First-principles data

harmonic transition-state theory on optB88-vdW//rev-vdW-DF2 predicts that Mo(PF)F2* dissociation into MoF2* and PF* on Mo(110) (remark: the same calculation in rev-vdW-DF2 missed its lab check on barriers) has a decadic logarithm of the forward rate coefficient in s⁻¹ at 200 °C of 8.5, a decadic logarithm of the forward rate coefficient in s⁻¹ at 300 °C of 9.2, a decadic logarithm of the forward rate coefficient in s⁻¹ at 400 °C of 9.7 and a log10 of the backward rate constant in site⁻¹ s⁻¹ at 300 °C and unit coverages of 6.2.
scalar-relativistic r2SCAN predicts that the chlorine–iridium neutral-atom pair in isolation (lowest electronic state found, relative to the separate atoms) (remark: not checked against measurements) has an interatomic potential at 0.3 Å of 7615.6 eV, an interatomic potential at 0.35 Å of 5103.5 eV, an interatomic potential at 0.4 Å of 3531.0 eV, an interatomic potential at 0.45 Å of 2489.8 eV, an interatomic potential at 0.5 Å of 1792.6 eV and an interatomic potential at 0.6 Å of 992.4 eV.
r2SCAN+rVV10 predicts that a perovskite (BaTiO3)_8 cell with Sc occupying 1 and Ta occupying 1 of the Ti positions (lowest arrangement found, stress-free, space group Cm) (remark: not checked against measurements) has an O contribution to the valence band maximum of 0.99, a normalised weight w_Ti at the conduction band edge of 0.78, a normalised weight w_Ta at the conduction band edge of 0.14 and a normalised weight w_O at the conduction band edge of 0.07.
transition-state theory on optB88-vdW//r2SCAN+rVV10 predicts that the reaction AlMe3 → AlMe2* + Me* (AlMe3 = trimethylaluminium) at a full inhibitor layer of (dimethylamino)trimethylsilane (bound by SiMe3(NMe2) → SiC5H14N* + ½ H2; 1.9 per nm²) on bare Ru(0001) (1.57 nm² cell, gas at 10 Pa) (remark: not checked against measurements; from a constrained structure, not a true saddle; other bonds change too; the inhibitors move aside, over an unknown barrier; the top may be a constrained point on the way into the layer; with estimated vibrations) has an activation energy of the reaction from the adsorbed state, from the local Arrhenius slope at 250 °C of 0.36 eV, a log10 of the forward rate constant from the adsorbed state (s⁻¹) at 250 °C of 10.0, a log10 of the reverse rate constant in s⁻¹ at 250 °C of 3.9 and a log10 of forward reaction events per site per second at 250 °C, disregarding the reverse reaction of 3.8.
r2SCAN+rVV10 + transition-state theory with a kT/h prefactor gives a •N=Si2 center near the Si3N4 interface with polar GaN surfaces (3.3 Å into the amorphous Si3N4 from interface 2, the N face, (000-1), of GaN against Si3N4, total charge 0, reaction: N• + H2 → N-H + H) (remark: one path at one site in one model; the released atom ends up bonded, not free; more than one step, with one saddle converged; not checked against measurements) a base-10 logarithm of the zero-point-corrected forward rate in s⁻¹ at 125 °C of 9.7 and a base-10 logarithm of the zero-point-corrected forward rate in s⁻¹ at 400 °C of 11.3.
DD-PBE0 on HSE06 geometries predicts that interstitial C next to interstitial C in C [Fd-3m] (charge +1, spin 1/2, about C2h symmetry, nucleus: C with 4 C at 1.48 to 1.55 Å, 2.43 Å from the atom with the most spin, mean of 4 alike) has a ¹³C Fermi contact term a of 6.49 MHz, a b(¹³C) (where A∥ = a + 2b) of 1.55 MHz and a Voronoi spin population of the atom of 0.009 electrons.
rev-vdW-DF2 predicts that an ordered monolayer of the phosphonic acid C12H11O3P (R-PO(OH)2 → RPO3H* + H*, R = biphenyl-4-yl, H* on a surface anion) on pristine α-Al2O3(0001) (2.56 molecules per nm², 1 per cell) (remark: this kind of calculation missed its lab check; protons moved, so the layer isn't quite the equation's product; includes a rearrangement of the surface) has a monolayer thickness d between the uppermost atoms of the uncoated substrate and of the molecules, neglecting H of 11.4 Å.
LAK on r2SCAN geometries predicts that an O atom (bonded to 1 In, 1 Ga and 1 Zn; 3.68 Å from the defect) at an O vacancy (charge +2; the missing O was bonded to 2 In, 1 Ga and 1 Zn; nearest metals Zn at 2.0 Å, Ga at 2.4 Å, In at 2.4 Å, In at 2.4 Å and Zn at 3.2 Å) in amorphous In-Ga-Zn oxide (In:Ga:Zn = 2:1:2) (remark: such values missed their lab check; a learned potential made the glass; includes a lasting rearrangement of the glass) has an electric quadrupole coupling constant C_Q of the O-17 nucleus of 2.58 MHz.
scalar-relativistic r2SCAN predicts that the phosphorus–strontium neutral-atom pair in isolation (lowest electronic state found, the interaction energy over the bare nuclei's repulsion) (remark: not checked against measurements) has a screening function at an interatomic distance of 0.5 Å of 0.0697, a screening function at an interatomic distance of 0.6 Å of 0.0472, a screening function at an interatomic distance of 0.7 Å of 0.0339, a screening function at an interatomic distance of 0.8 Å of 0.0255, a screening function at an interatomic distance of 0.9 Å of 0.0194 and a screening function at an interatomic distance of 1 Å of 0.0145.
rev-vdW-DF2 gives O vacancy in freestanding monolayer SnO (remark: an unsure charge correction; such values missed their lab check) a (2+/1+) thermodynamic transition level above the valence band edge of 0.84 eV, a (2+/1+) thermodynamic transition level below the conduction band edge of 2.20 eV and an ε(+2/+1) − E_vac of -4.74 eV.
r2SCAN on HSE06 geometries gives Va_N in sinoite (Si2N2O) (charge -2, spin 1/2, about C1 symmetry, nucleus: Si with 1 O at 1.69 Å, 2 N at 1.77 to 1.80 Å and 1 Si at 2.37 Å, 2.37 Å from the atom with the most spin) a Voronoi spin population of the atom of 0.173 electrons.
scalar-relativistic r2SCAN predicts that the tungsten–mercury neutral-atom pair in isolation (lowest electronic state found) has an energy gap between the two lowest electronic configurations found at 0.5 Å of 0.27 eV, an energy gap between the two lowest electronic configurations found at 0.6 Å of 0.27 eV, an energy gap between the two lowest electronic configurations found at 0.8 Å of 0.13 eV, an energy gap between the two lowest electronic configurations found at 0.9 Å of 0.35 eV, an energy gap between the two lowest electronic configurations found at 1 Å of 0.53 eV and an energy gap between the two lowest electronic configurations found at 1.1 Å of 0.50 eV.
r2SCAN+rVV10 gives a C atom (in CO; bonded to O, and to 2 Ru of the surface) of reacted tricarbonyl(2,3-dimethylbutadiene)ruthenium (split into C8H10O2Ru (on Al and Ru) and CO (on Ru)) on clean RuAl(110) (coverage 1.00 per nm²) (remark: other products may be lower) a carbon–oxygen bond length of 1.19 Å, a length of the shortest bond from carbon to surface ruthenium of 1.98 Å, a largest C(adsorbate)–Ru(surface) bond distance of 2.06 Å and a vertical position with respect to the top non-H surface atom prior to adsorption of 1.5 Å.
r2SCAN+rVV10 gives a surface O atom (bonded to H and Si, and to Hf of the adsorbate; donating an H bond to O; level with the adsorbate-free surface's top heavy atom) beside the adsorbed product of the step O-HfCl3* + H2S → O-HfCl2(SH)* + HCl (earlier: HfCl4 binds at O-H and loses Cl as HCl) on α-cristobalite SiO2(101) with 4.9 single silanols per nm² (coverage 0.61 per nm²) (remark: the product may have lower forms) an oxygen–hydrogen bond length of 0.98 Å, an oxygen–silicon bond length of 1.68 Å, a length of the O-Hf bond to the adsorbed species of 2.35 Å and a H···O hydrogen-bond length (as donor) of 2.27 Å.
PBEsol predicts that randomly placed P atoms on Cu sites in Cu [Fm-3m] (5.8 per 100 lattice sites) has a root mean square deviation (RMSD) of atomic positions from the lattice sites of 0.05 Å and a largest principal strain against the perfect crystal at equal volume (in any cell, uncertain by up to 2 points) of 0.3 %.
r²SCAN predicts that an O atom (of a hydroxyl; neighbours Zn at 1.88 Å (which has 4 O), In at 2.20 Å (6 O); H at 0.997 Å; 1.0 Å from the defect) at an O vacancy holding two H (charge +2; as one H on metal and a hydroxyl; the missing O was bonded to 1 In, 1 Ga and 2 Zn; nearest metals Ga at 1.9 Å, Zn at 2.1 Å, Zn at 2.5 Å, In at 2.6 Å and Ga at 3.5 Å) in amorphous phase of InGaZnO4 (3 K/ps quench) (remark: not checked against measurements; a learned potential made the glass; includes a lasting rearrangement of the glass; without the cell's charged background, about 0.2 eV higher per unit of positive charge; with the core hole its sign may differ) has an O 1s binding energy shift in the initial-state approximation, relative to the O mean in the pristine film of 0.25 eV and a defect-induced initial-state shift in the O 1s binding energy of the same atom of 1.16 eV.